First-principles data

Co2MnSe4 (C2/m) (at a temperature of 600 K) was studied in r2SCAN, where its cubic forces at classical thermal displacements percent of harmonic equals 27, its four phonon percent of heat carrying phonons scattering equals 11 and its tunnelling percent of conductivity equals 10. Within r2SCAN, LaBN2 (P-1) is found to have a vibrational free energy (50 K) of 95 meV/atom, a vibrational free energy (100 K) of 94 meV/atom, a vibrational free energy (200 K) of 85 meV/atom, a vibrational free energy (298 K) of 71 meV/atom, a vibrational free energy (600 K) of -4 meV/atom and a vibrational free energy (1000 K) of -154 meV/atom. Fe2IrGa (F-43m) was studied in PBEsol, where its electron phonon coupling lambda (carriers by spin, minority) equals 0.33 and its transport electron phonon coupling (carriers by spin, minority) equals 0.33. Sc4HfN4 (R-3m) was studied in PBEsol + spin-orbit coupling, where its plasma energy (a) equals 4.4 eV and its plasma energy (c) equals 1.8 eV.